Computed values

Calculations on Cu2MgSiTe4 (I-4) with r2SCAN+rVV10 yield a net moment of 0.00 μB/atom.
Calculations on TiSn3O5 (P21/m) with r2SCAN+rVV10 yield a net moment of 0.00 μB/atom.
Calculations on RuNb2O7 (P21/c) with r2SCAN+rVV10 yield a net moment of 0.00 μB/atom.
Calculations on Ni2AlZr2N5 (Cm) with r2SCAN yield a net moment of 0.00 μB/atom.
Calculations on Co4Ni (P21/m) with r2SCAN yield a net moment of 1.56 μB/atom.
Calculations on grumiplucite (Bi2HgS4) (C2/m) with r2SCAN+rVV10 yield a net moment of 0.00 μB/atom.
With r2SCAN+U+rVV10, we obtain for CrTiF8 (P21) (remark: the magnetic order is undecided) a net moment of 0.20 μB/atom.
With r2SCAN, we obtain for Ru3Au5 (Cmcm) (remark: the magnetic order is undecided) a net moment of 0.00 μB/atom.
Calculations on MnTa9Nb2S6 (Pma2) with r2SCAN+rVV10 yield a net moment of 0.19 μB/atom.
With r2SCAN+rVV10, we obtain for ZnGa2SiS6 (Fdd2) a net moment of 0.00 μB/atom.
Calculations on BaInNb2N5 (Cmcm) with r2SCAN yield a net moment of 0.00 μB/atom.
Calculations on Cu5InSe4 (P63/mmc) with r2SCAN+rVV10 yield a net moment of 0.00 μB/atom.
With r2SCAN+rVV10, we obtain for BaB2C2 (I4/mcm) a net moment of 0.00 μB/atom.
With r2SCAN+U, we obtain for Li4MnO3 (P63/mmc) a net moment of 0.00 μB/atom.
With r2SCAN+U, we obtain for MnCrSiO4 (P21/c) a net moment of 0.00 μB/atom.
With r2SCAN, we obtain for SrCaNd2Co4 (Pm) (remark: 4f moments left out) a net moment of 0.00 μB/atom.
Calculations on GeTeSe (Pmmn) with r2SCAN+rVV10 yield a net moment of 0.00 μB/atom.
With r2SCAN+rVV10, we obtain for Sc24Ru12Cd5Zn7 (P4mm) a net moment of 0.00 μB/atom.
With r2SCAN, we obtain for YMo5 (P21/m) (remark: the magnetic order is undecided) a net moment of 0.05 μB/atom.
With r2SCAN, we obtain for GaSi3 (I-42d) a net moment of 0.00 μB/atom.
Calculations on ScCoNi3As4 (Pm) with r2SCAN+rVV10 (remark: the magnetic order is undecided) yield a net moment of 0.20 μB/atom.
With r2SCAN, we obtain for Sr3Zn2O5 (C2) a net moment of 0.00 μB/atom.
Calculations on Mo3S7 (C2) with r2SCAN+rVV10 yield a net moment of 0.00 μB/atom.
With r2SCAN, we obtain for Hf2TiN4 (P21/c) a net moment of 0.00 μB/atom.